When interstitial O near the interface of amorphous La2O3 on amorphous SiO2 (4.4 Å into the amorphous La2O3 from interface 1, bonded to 2 La + 1 Si at charge +2, bonded to 2 La + 1 Si at charge -2) is calculated with HSE06 (remark: one site in one model; a metastable level; includes a wider rearrangement of the stack; the defect moves or rebonds away from this site; this method missed its lab check), the ε(0/-1) − E_VBM, a-La2O3 is 2.45 eV, the E_C − E_t (0/-1, a-La2O3) is 2.28 eV, the ε(0/-1) − E_VBM, a-SiO2 is 4.52 eV and the E_C − E_t (0/-1, a-SiO2) is 2.95 eV.